In₂Cu₂O₅ in Pna2₁, orthorhombic, (1 0 0) face, terminated by a half layer of O, with Cu, In, a half layer of O, O, 2 O, In, Cu, Cu, In, 2 O, O, 2 O, In, Cu, Cu, In, 2 O and O beneath, from the bulk band edges; HSE; IP 6.96 eV
Ni₄MnEr in F4̄3m, cubic, dilute limit of Bi doping; r²SCAN (remark: it replaces Mn); enthalpy of solution at saturation 1.47 eV; ΔV on adding the solute 8.4 Å³ per solute atom
Zn₂SrAs₂ in P3̄m1, trigonal, (101̄1) face, Zn-terminated, with As beneath, from the bulk band edges; r²SCAN; conduction band minimum below the vacuum level 3.01 eV
La5CuTi2O7S5 in Pnma, (001) surface, ending in S over half a plane of La, LaS and O, from the bulk band edges; r²SCAN; IP 4.91 eV
Ba3Si4P6 in P21/m, Ge on P's site, site 2e at 0.1 0.25 0.41, in the growth that favours it most; r2SCAN with HSE06 band edges; charge-state +1 formation energy (EF at the VB maximum) 0.92 eV; charge-state 0 formation energy (EF at the VB maximum) 0.96 eV; charge-state -1 formation energy (EF at the VB maximum) 1.67 eV
SnCdCu₂Te₂S₂ in Fmm2, orthorhombic, antimony atom occupying a tin lattice site; r2SCAN+rVV10 with HSE06 band edges; zero-phonon energy for electron capture at a centre of charge +1 0.29 eV; relaxation energy for electron capture in charge state +1 0.19 eV; avg. phonon energy (e⁻ capture at q = +1) 24 meV; lower limit of the Huang-Rhys parameter for electron capture at q = +1 7.7; classical ΔEb for nonradiative electron capture at charge +1 0.01 eV
Ca2PtSnO6 in P21/c, Sb on Sn's site; r2SCAN with HSE06 band edges; number of unpaired electrons (q = +1) 0.00; number of unpaired electrons (q = 0) 1; number of unpaired electrons (q = -1) 0.00
CrLiP₂O₇ in P2₁, monoclinic, (0 0 1) face, O-terminated, with PO and O beneath, from the bulk band edges; HSE; IP 10.40 eV
ZnCdSe₂ in R3m, rhombohedral, cadmium vacancy; r2SCAN+rVV10 with HSE06 band edges (remark: further charges may be stable); number of unpaired electrons (q = +2) 0.00; number of unpaired electrons (q = -1) 1; number of unpaired electrons (q = -2) 0.00
Cd₂Ge₂As₃P in C2, monoclinic, (1 1 1̄) face, As-terminated, with Ge beneath, from the bulk band edges; HSE; IP 5.24 eV
PdBaNaH₃ in P6₃/mmc, hexagonal, sodium vacancy, assuming phase equilibrium with the bulk decomposition products; r2SCAN with HSE06 band edges; charge-state +3 formation energy (EF at the VB maximum) 1.22 eV; charge-state +2 formation energy (EF at the VB maximum) 0.99 eV; charge-state +1 formation energy (EF at the VB maximum) 0.73 eV; charge-state 0 formation energy (EF at the VB maximum) 1.34 eV; charge-state -1 formation energy (EF at the VB maximum) 2.02 eV
PtSnS in Pca21, (100) surface, ending in SnS over Pt, from the bulk band edges; HSE; conduction band minimum below the vacuum level 4.39 eV
Mo₆ZrRb₈O₂₄ in C2/m, monoclinic, (1 1 0) face, O-terminated, with Rb and 2 O beneath, from the bulk band edges; r²SCAN; conduction band minimum below the vacuum level 2.51 eV
Rb₂W₃O₁₂Te in P31c, trigonal, neutral tellurium vacancy, Te-rich chemical potentials; r²SCAN; unrelaxed E_form 9.97 eV; variation of the total magnetic moment 2 Bohr magnetons
AlGa₃N₄ in Cm, monoclinic, nickel atom occupying a gallium lattice site, lattice site 2a (0 0 0), growth environment most favourable for its incorporation; r2SCAN with HSE06 band edges (remark: further charges may be stable); charge-state +3 formation energy (EF at the VB maximum) 3.17 eV; charge-state +2 formation energy (EF at the VB maximum) 2.76 eV; charge-state 0 formation energy (EF at the VB maximum) 3.31 eV; charge-state -1 formation energy (EF at the VB maximum) 5.56 eV; charge-state -2 formation energy (EF at the VB maximum) 9.87 eV
inverse spinel CuGa2O4 in Imma, (001) surface, ending in half a plane of Ga over 2 O, from the bulk band edges; r²SCAN; IP 7.37 eV